DFT results

DFT-r2SCAN predicts that Cu₂TeSe₃ in Cc, No. 9 has a lattice constant a of 6.773 Å, a lattice constant b of 11.56 Å and a lattice constant c of 7.582 Å.
DFT-r2SCAN gives Cl substituting for C in Ti2GaC MAX phase in P63/mmc (1 in 8) a lattice constant a of 3.098 Å, a lattice constant c of 13.35 Å, a mean distance from the doped site to its 6 nearest neighbours of 2.286 Å and a change in volume per atom of 1.903 %.
HISS gives RuFeIrSi in F-43m a density of states within about 0.4 eV of the Fermi level of 0.324 states/eV per atom, a spin polarisation near the Fermi level of 4.28 % and a largest spin moment on one atom of 3.653 μB.
M06 predicts that InGaSeTe in R3m has a computed widest gap near the Fermi level of 0.916 eV and a computed gap between filled and empty levels of 0.916 eV.
DFT-HSE06 predicts that the (100) surface of Ga4GeSb2Te in I-42m (12.1 Å film) has an ionization energy of 4.5 eV.
r2SCAN+SOC predicts that the (110) face of W₂NbTa in P4/mmm, No. 123 (11.3 Å film) has a density of states within about 0.2 eV of the Fermi level of 0.779 states/eV per atom.
DFT-PBEsol gives a thin (101)-oriented layer of RbIF (about 8 Å thick (on the ordered crystal's own axes)) an electron affinity of 2.7 eV.
rev-vdW-DF2 predicts that a sheet of BSe in R-3m (1 layer) has an ionization energy of 6.0 eV.
optPBE-vdW gives an In atom occupying a Ge lattice site (next to 1 Ga and 2 Ge) in Ga₂Ca₃Ge₄ in C2/m, No. 12 (1 in 12) (remark: doubtful: it includes the strain energy of another functional's geometry) a substitution energy of 0.4 eV.
DFT-HSE06 gives the (001) face of RuCs₄O₄ in I4/m, No. 87 (11.8 Å film) (remark: not the ground state) a surface energy of 0.2 J/m².
DFT-r2SCAN gives a neutral As vacancy (site 4 of 4) in Ga2AlAs2Sb in Pm (24-atom cell, from the pure elements) a formation energy of 3.8 eV.
DFT-r2SCAN gives a neutral Si-on-Te antisite in a sheet of YSiTe3 (40-atom cell) an ionization energy of 5.8 eV.